Simulation summary

Compound, Space group, System, Functional, Remark, Result
LaScV2O8, I-4m2, -, HSE06, -, computed VBM–CBM gap 4.25 eV
CsLiMgS2, C2/m, -, r2SCAN, without LO-TO splitting, highest phonon wavenumber at q = 0 (without LO–TO splitting) 419 cm^-1
PtSnS, Pca2_1, -, LDA, doubtful: it includes the strain energy of another functional's geometry, ΔEf -0.69 eV/atom
Hf3TaO, Pm-3m, +3% uniaxial strain parallel to [110], r2SCAN, -, "density of electronic states g(E) within roughly 0.2 eV on either side of the Fermi level 0.454 states/eV per atom; strain energy per atom 10.50 meV/atom; σ (uniaxial, tension positive) 6.393 GPa"